monoclinic (P21/c) Hf0.5Zr0.5O2 with Ca on 6.25% of the cation sites and Ta on 12.5% of the cation sites (stress-free, one quasi-random Hf13Zr13Ta4Ca2O64 cell) was studied in r²SCAN+rVV10, where its mean Ta charge state from Bader partitioning, positive for electron loss equals 3.02 e, its mean Hf charge state from Bader partitioning, positive for electron loss equals 2.72 e, its mean Zr charge state from Bader partitioning, positive for electron loss equals 2.68 e, its mean Ca charge state from Bader partitioning, positive for electron loss equals 1.58 e and its mean O charge state from Bader partitioning, positive for electron loss equals -1.34 e.
Within HSE06, P(O) in cubic indium(III) oxide (charge +2, spin 1/2, about C1 symmetry, nucleus: O with 1 P at 1.61 Å and 2 In at 2.25 to 2.26 Å, 1.61 Å from the atom with the most spin) (remark: this charge is never the stable one) is found to have a ¹⁷O principal hyperfine coupling constant (smallest in magnitude) of 6.96 MHz, an intermediate-magnitude principal value of the ¹⁷O hyperfine tensor of 7.70 MHz, a largest-magnitude principal value of the ¹⁷O hyperfine tensor of -48.1 MHz and a core spin-polarisation contribution to A_iso(¹⁷O) of 15.2 MHz.
the reaction IrF6* → IrF5* + F* on Si-terminated IrSi(011) (axes b < a < c) precovered with 7.6 CH3 per nm² (supercell area of 1.57 nm²) was studied in r²SCAN+rVV10//rev-vdW-DF2 (remark: the same calculation in rev-vdW-DF2 missed its lab check on clean surfaces' barriers; the layer rearranges into a higher form than its reference, and a lower one may exist; the clean surface's value is doubtful), where its ΔE_TS relative to the clean surface (gas-phase reference for both) equals 1.34 eV.
Within RPBE, an adsorbed W monomer on Ag(111) stretched biaxially by 1.5% (remark: the same calculation in r2SCAN+rVV10 missed its lab check on metal adatoms) is found to have an energy of adsorption from the free atom (negative for stable adsorption) of -1.884 eV.
Within r²SCAN+rVV10, the band of the free N-H stretch of hydrogen-bonded NH2 bonded to Hf and Si (the lower in wavenumber of 2 such; one mode per cell) at the reacting site after the step N-HfCl(NH2)2* + NH3 → N-Hf(NH2)3* + HCl (earlier: HfCl4 binds at N-H and loses Cl as HCl, then NH3 replaces the grafted group's Cl with NH2, releasing HCl (twice)) on β-Si3N4(0001) with 6.0 NH2 and 6.0 NH per nm² (1.5 nm² cell) (remark: such values missed their lab check in r2SCAN+rVV10; the product may have lower forms; rough for a hydrogen-bonded group) is found to have an anharmonic wavenumber ν̃_anh (Morse approximation) of 3316 cm-1.
an As dangling bond backed by one each of As, Ga and In, with an Cl atom added, near the interface of Al₂O₃ on As-terminated In₀.₅Ga₀.₅As(001) (within In₀.₅Ga₀.₅As at 1.3 Å from interface 2, formed by Al₂O₃ and the lower In₀.₅Ga₀.₅As(001) surface terminated by arsenic) was studied in TASK (remark: one site in one model; a lower structure may be missing; the passivant also bonds to other atoms; the passivant doesn't stay bonded at the defect; the defect moves or rebonds away from this site; a nearby site is lower; a lower state of another sort isn't counted; the same calculation in HSE06 missed its lab check), where its trap energy E_T − E_V for the 0/-1 transition, with respect to the In₀.₅Ga₀.₅As valence band equals 0.15 eV.
Within DD-PBE0 on HSE06 geometries, the (Cl(O)–Ca(Ga)) defect complex in beta-gallium(III) oxide [C2/m, monoclinic] (charge +1, spin 1/2, on the O site with 3 Ga at a mean 1.91 Å and the Ga site with 6 O at a mean 2.00 Å, about C1 symmetry, nucleus: Ga with 6 O at 1.92 to 2.07 Å, 2.07 Å from the atom with the most spin) (remark: the isotropic part lacks core polarization) is found to have a gallium-69 contact hyperfine constant of -45.6 MHz and a dipolar hyperfine coupling T(⁶⁹Ga) (A∥ = A_iso + 2T) of -0.59 MHz.
Within HSE06 on r²SCAN geometries, Si on As's site at the As core of the perfect 60° dislocation in cubic GaAs (gallium(III) arsenide) [F4̄3m, cubic] (Burgers vector 1/2⟨110⟩, line along ⟨110⟩, glide plane (111), core structure: glide set, with a 5/7 ring and a single period, one defect per 16.0 Å of line) (remark: the same calculation in r2SCAN missed its lab check in Si; includes the potential of a charged line, which depends on the cell) is found to have an E_b to the dislocation (E_b > 0 attractive), E_F at midgap, q_core = +1, q_bulk = -1 of 0.82 eV and a defect–dislocation binding energy for q = -1, positive for attraction of 0.28 eV.
Within r²SCAN, the (O(Se)–Cl(Se)) defect complex in 2H-tungsten diselenide [P6₃/mmc, hexagonal] (2H polytype, at the measured lattice, charge +1, C3v symmetry, local vibrational mode: the highest of 4) is found to have a harmonic ¹⁶O → ¹⁸O isotope shift for the defect O atom of -26.8 cm-1 and a ³⁵Cl→³⁷Cl isotope shift of the harmonic frequency at the defect's Cl of -0.7 cm-1.
The etch step *ZrBr + HBr(g) → *ZrBr-Br + H (on 1 O), where Br is shared with Zr (HBr splitting its H-Br bond; once the site has reacted with 1 HBr) on pristine monoclinic ZrO₂(1̄11) (1.33 nm² supercell) was studied in HSE06-D3(BJ)//r²SCAN+rVV10 (remark: not checked against measurements; a barrierless path may exist; a higher saddle may lie on the way; the saddle covers only a later part of the step), where its barrier height above an intermediate equals 0.35 eV and its apparent activation barrier relative to the separated reactants equals -0.52 eV.
Al on Si's site next to a vacancy of C in 4H-SiC [P63mc] (4H polytype, charge -2, Cs symmetry, local vibrational mode: the highest of 3, mostly of atoms other than the defect's Al, in a phonon gap) was studied in r²SCAN, where its greater of the fractional contributions to the mode kinetic energy from the 2 C neighbours 2.05 Å away from the Al of the defect equals 0.22, its modal KE fraction (nearby C, higher value of 2) equals 0.14, its mode KE fraction on one C (2.10 Å from defect Al) equals 0.09, its mode kinetic energy fraction on the smaller contributor of 2 nearby C atoms equals 0.06 and its kinetic energy fraction of the mode localized on the smaller contributor of the 2 C neighbors at 2.05 Å from the defect Al equals 0.05.
Within r²SCAN, an O atom (bonded to 3 In and 1 Ga; 2.60 Å from the defect) at an O vacancy (charge 0; the missing O was bonded to 2 In and 1 Ga; nearest metals In at 1.9 Å, In at 2.1 Å, Ga at 2.2 Å, In at 3.6 Å and In at 3.6 Å) in amorphous In-Ga oxide (In:Ga = 2:1) (remark: not checked against measurements; a learned potential made the glass; it may ionize in a larger cell; with the core hole its sign may differ) is found to have a ΔE_B(O 1s, initial state) with respect to the pristine-film O average of 0.51 eV and a defect-induced initial-state shift in the O 1s binding energy of the same atom of 0.51 eV.